DFT results

We ran r²SCAN+rVV10 on cubic Lu3Cu3Sb4 [I-43d] and found that its theoretical density is 9.62 g cm⁻³, its energy above the lowest-energy combination of other phases is 3 meV per atom and its E_coh per atom is 4.46 eV/atom. When orthorhombic ordered Cd0.5Zn0.5Sb [Pca2_1] (temperature: 600, bands: hse06, carriers: holes, doping: 19) is calculated with strained cells' stresses (r²SCAN), the longitudinal elastic constant supplied to AMSET is 80 GPa. When tetragonal Ni3PtZn4 [P4/mmm] is calculated with r2SCAN, the modulus of rigidity (G) is 67 GPa and the Young's modulus (Y) is 179 GPa. When hexagonal Mg5Si3 [P6_3/mcm] is calculated with r2SCAN, the magnetic moment is 0.00 μ_B/atom. When monoclinic HfZr2Ta2O11 [C2] is calculated with r2SCAN, the energy above the lowest-energy combination of other phases is 29 meV per atom. When trigonal Tl2SrPbSi2Te6 [P-31c] (temperature: 600, bands: hse06, carriers: electrons, doping: 19) is calculated with strained cells' stresses (r²SCAN+rVV10), the longitudinal elastic constant supplied to AMSET is 41 GPa. We ran HSE06 on orthorhombic InAsSe [Pnma] and found that its computed minimum direct band gap is 1.27 eV. We ran r2SCAN on trigonal CoCu3Al6 [P-3m1] and found that its ΔHf is -0.31 eV/atom. When Fe2RuTe3Se3 [P212121] is calculated with r²SCAN+rVV10, the bulk modulus B is 119 GPa. When hexagonal La2Ti4O11 [P6_3] is calculated with r2SCAN, the average volume per atom is 11.4 Å^3/atom. We ran Meep, on r²SCAN+rVV10 on Hg3TaW2S6 [Pmc21] and found that its dense L/S contrast of the mask is 96.3 % and its mask-induced best-focus difference between two pitches is 5.1 nm. We ran r2SCAN on orthorhombic Cs2Co3CuAs4 [C222] and found that its ΔHf is -0.33 eV/atom. We ran r²SCAN+U on CrNbO4 [P-421m] and found that its ΔHf is -2.75 eV/atom. When monoclinic Sr3W2O9 [C2/c] is calculated with r²SCANh, of the electrons alone, at long wavelengths, the birefringence δ is 0.111 and the refractive index (RI) is 2.027. We ran HSE06 on monoclinic Cs4Te3O9 [C2] and found that its computed minimum direct band gap is 3.65 eV, its computed band gap with SOC is 3.64 eV, its theoretical density is 3.91 g cm⁻³ and its energy above the lowest-energy combination of other phases is 42 meV per atom. We ran PBEsol, with HSE06's band energies on cubic LiZrPtIn [F-43m] (carriers: holes) and found that its hole mobility along the highest-mobility axis (full matrix elements) is 41 cm2/V·s, its μ(m*_DOS/m0)^(3/2) for holes is 390 cm2/V·s, its hole momentum relaxation time is 21 fs, its p-type Seebeck coefficient magnitude predicted by that model for 10¹⁸ carriers/cm³ is 640 uV/K, its ρ_acoustic/ρ_total for holes, to the nearest 5% is 0.00 % and its HSE06 valence-band density-of-states mass is 4.54 m_0. We ran r2SCAN on orthorhombic LiMnIr6 [Pmmm] and found that its modulus of rigidity (G) is 144 GPa and its Young's modulus (Y) is 368 GPa. We ran Boltzmann equation in PET-OMat, on a structure that the potential relaxed and DFT didn't on TlMn2O5 [Pbam] (temperature: 300) and found that its mean phonon thermal conductivity κph at 300 K from the Peierls-Boltzmann equation with a learned interatomic potential is 2.68 W m⁻¹ K⁻¹, its phonon thermal conductivity in the direction of highest conductivity at 300 K from Boltzmann transport calculations with an ML potential is 3.52 W m⁻¹ K⁻¹, its LTC in the most thermally resistive direction at 300 K from the phonon Boltzmann equation with MLIP force constants is 2.09 W m⁻¹ K⁻¹, its ratio of κL along the most conductive direction to that along the least conductive at 300 K (Boltzmann transport, ML interatomic potential) is 1.68, its directionally averaged lattice thermal conductivity κL of the isotopically pure crystal at 300 K from the phonon BTE with an ML potential is 2.68 W m⁻¹ K⁻¹ and its average phonon linewidth as a percentage of frequency at 300 K from a BTE calculation with a machine learning potential (MLP) is 2.54 %. When Tc3O8 [Pmma] is calculated with r2SCAN, the theoretical density is 5.24 g cm⁻³, the energy above the lowest-energy combination of other phases is 13 meV per atom, the E_coh per atom is 5.28 eV/atom and the electronic density of states at the Fermi level N(EF) is 0.20 per eV per atom. We ran r2SCAN on stishovite (SiO2) [P42/mnm] and found that its first-step mass uptake from ice is 15.0 %. We ran HSE06 on zircon-type gadolinium vanadate and found that its computed minimum direct band gap is 4.52 eV and its computed band gap with SOC is 4.52 eV. When a (12-32)-oriented surface of rhombohedral lanthanum gallate is calculated with r2SCAN, the surface energy σ is 1.24 J/m^2. When the (201) surface of RbAgCdTe2 [Pnma] is calculated with r²SCAN+rVV10 (remark: may be polar), the surface energy σ is 0.44 J/m^2. We ran r2SCAN on O3-NaTiO2 and found that its modulus of rigidity (G) is 85 GPa and its Young's modulus (Y) is 210 GPa.